We ran optB88-vdW//r2SCAN+rVV10 on the reaction SiMe3(NMe2) → SiMe3* + NMe2* (opening one of the surface's Si-O bonds; SiMe3(NMe2) = (dimethylamino)trimethylsilane) on alpha-cristobalite SiO$_{2}$(101) with 4.9 surface OCH$_{3}$ sites/nm² (cell footprint 1.63 nm²) (remark: r2SCAN+rVV10 missed its lab check on barriers; a lower path may exist) and found that its transition-state energy relative to the separated reactants is 2.55 eV. When the gas-phase dissociative ionization e⁻ + SiPh(OMe)2 → SiPh(OMe)⁺ + OCH3 + 2 e⁻ is calculated with r2SCAN-D4//ωB97X-D3(BJ) (remark: not checked against measurements), the reaction threshold energy from thermochemistry at 0 K is 10.70 eV. When the gas-phase electron-impact dissociative ionization HSO$_{2}$ + e⁻ → O⁺ + S(O)H + 2e⁻ is calculated with B2GP-PLYP-D3(BJ)//ωB97X-D3(BJ) (remark: not checked against measurements), the reaction threshold energy from thermochemistry at 0 K is 17.39 eV. We ran LAK on r2SCAN geometries on a Zn atom (bonded to 4 O; 3.76 Å from the defect) at an O vacancy (charge 0; the missing O was bonded to 1 In, 1 Ga and 2 Zn; nearest metals Ga at 1.6 Å, Zn at 1.7 Å, In at 2.4 Å, Zn at 2.6 Å and Zn at 3.3 Å) in amorphous In-Ga-Zn oxide (In:Ga:Zn = 1:1:4) (remark: such values missed their lab check; a learned potential made the glass) and found that its C_Q(⁶⁷Zn) is -18.3 MHz. We ran DFT-r2SCAN on wurtzite AlN with Mg on 12.5% of the cation sites and Ti on 12.5% of the cation sites (stress-free, one quasi-random Al36Mg6Ti6N48 cell) (remark: not checked against measurements) and found that its a-axis length is 3.173 angstrom and its unit-cell edge c is 4.994 angstrom. We ran DFT-r2SCAN on Mn-doped Σ5 (210)[001] symmetric tilt grain boundary in fcc Ir (1.21 solute atoms/nm²) (remark: this method missed its lab check; the functionals disagree on the sign) and found that its lowest segregation energy E$_{seg}$,min with respect to the most stable solute site in bulk Ir (negative if bound) is -0.11 eV. We ran B3LYP-D4/C-PCM with no outer waters on [Zn(C$_{4}$H$_{5}$O$_{6}$)(H$_{2}$O)$_{4}$]⁺ in aqueous solution (octahedral, singlet, ligand bound by 1 alcohol OH and 1 carboxyl O, protonated at alcohol O, carboxyl O and coordinated alcohol O; ligand, in any protonation state: L-tartrate) and found that its Zn–O(carboxyl) distance is 2.044 angstrom, its bond length from Zn to the ligand's alcohol OH is 2.189 Å, its shortest zinc–water bond length is 2.109 angstrom and its Zn–H2O bond length (max) is 2.151 angstrom. When cyclo[C(CH$_{2}$CH$_{3}$)(SiCl$_{2}$)CHCHCHCH]* dissociation to (EtCp)* and SiCl$_{2}$* over Ru/Si-terminated RuSi(110) in the CsCl structure is calculated with optB88-vdW//rev-vdW-DF2 (remark: the same calculation in rev-vdW-DF2 missed its lab check), the transition-state energy relative to the adsorbed reactant is 1.03 eV. When the gas-phase reaction Bi(NMe2)3 + H2O → Bi(NMe2)2(OH) + HNMe2 is calculated with transition-state theory on ωB97M(2)//PBE0-D3(BJ) (remark: not checked against measurements; the barrier from the reactants' complex may be much higher), the log10 of the pseudo-first-order rate coefficient (s⁻¹) at 200 °C under 100 Pa of the co-reactant is 2.0, the log10 of the pseudo-first-order rate coefficient (s⁻¹) at 300 °C under 100 Pa of the co-reactant is 2.2 and the log10 of the pseudo-first-order rate coefficient (s⁻¹) at 400 °C under 100 Pa of the co-reactant is 2.3. When the recoil ejection of Mo from the surface of Mo(110), with half a layer of O in threefold hollows (2×1) (kick along the outward normal to the Mo atom, which has 10 Mo-Mo and 1 Mo-O bonds to the surface and lies 1.20 Å below the highest atom, 1.12 nm² cell at 0 K) is calculated with PBEsol on r2SCAN geometries (remark: the same calculation in r2SCAN missed its lab check on differences between elements' cohesive energies), the ΔE for removal of neutral Mo to infinity (all atoms frozen) is 9.35 eV. We ran PBEsol on r2SCAN+rVV10 geometries on rock-salt MgO with 2 Be for Mg in 16 formula units (one quasi-random cell, (111) film clamped to the lattice of TiN, space group P1, pseudocubic axes a ≤ b ≤ c) (remark: not checked against measurements) and found that its avg. Be Born effective charge (BEC, aa component) is 1.89 e, its mean Born effective charge Z*$_{bb}$ of Be is 1.89 e, its site-averaged BEC of Be along c is 1.94 e, its avg. Mg Born effective charge (BEC, aa component) is 1.97 e, its mean Born effective charge Z*$_{bb}$ of Mg is 1.97 e and its site-averaged BEC of Mg along c is 1.97 e. We ran harmonic transition-state theory on optB88-vdW//rev-vdW-DF2 on CH$_{2}$CHCH* → CHCHCH* + H* on the Si-terminated CoSi$_{2}$(111) surface (remark: the same calculation in rev-vdW-DF2 missed its lab check on barriers) and found that its log10 k$_{f}$(200 °C) in s⁻¹ is 8.3, its log10 k$_{f}$(300 °C) in s⁻¹ is 9.2, its log10 k$_{f}$(400 °C) in s⁻¹ is 9.8 and its 300 °C reverse rate constant per site at unit coverages, log10(k/s⁻¹) is 8.9.